Calculated properties

Within GGA-PBEsol, Na4ZnAs2 (space group R-3m) (remark: doubtful) is found to have a static k value of 10.2.

Within N12, rocksalt tin telluride (space group Fm-3m) (-1% biaxial strain in the (111) plane) is found to have a total energy per atom referenced to zero strain of 1.404 meV atom⁻¹ and a half-trace of the in-plane stress tensor (compression negative) of -0.666 GPa.

Within r²SCAN, ZrNiSi (space group Imma) is found to have a mean atomic volume of 14.3 A^3/atom.

Within GGA-PBEsol, In4N2PAs (space group I-4) (+1.5% biaxial strain in the (001) plane) is found to have a lowest q = 0 optical phonon frequency ν_opt (minus sign if imaginary) of 69.38 cm-1.